formula, space group, case, functional, lattice parameter a [Å], cell length b [Å], lattice parameter c [Å], crystallographic density D_x [g/cm^3], average nearest-neighbor distance ⟨d_NN⟩ [Å], shortest In–neighbor distance in the first coordination shell [Å]
In3GaN4, Pm, [010] axis strained uniaxially by +1.6%, PBEsol, 5.568, 3.495, 5.954, 6.739, 2.053, 2.126